At the LDA level, an isolated sheet of rhombohedral Zn₂PBr [R3m, #160] (1L nanosheet) shows an energy of cleavage of 0.2 J m-2.
At the PBE+D3(BJ) level, an isolated sheet of rhombohedral Sb₂SeTe₂ [R3m, #160] (1L nanosheet) shows an energy of cleavage of 0.5 J m-2.